First-principles data

Task: estimate the r²SCAN result for the (010) face of Rh2InSn2 [No. 59].
Answer: work function Φ 4.53 eV

Task: estimate the r²SCAN+rVV10 result for the (110) face of L12 Pt3Cu [No. 221].
Answer: work function Φ 5.26 eV

Task: estimate the r²SCAN result for the (20-25) face of Sc2Ni3Ir [No. 166] (no spin).
Answer: work function Φ 3.67 eV

Q: What does GGA-PBEsol give for the (111) face of Heusler Ni2TiSn (no spin)?
A: The work function Φ is 4.73 eV.